{"formula": "rhombohedral KNbO₃", "sg": "R3m", "case": "+1.5% uniaxial strain along [1-100]", "xc": "DSH", "calculated band-gap energy [eV]": 4.38}